GaSiPS (P3m1)
functional: r2SCAN
remark: signs depend on the cell's orientation
second-harmonic coefficient (d33): -10.4 pm/V
second-harmonic coefficient (d22): 7.48 pm/V
second-harmonic coefficient (d31): 3.52 pm/V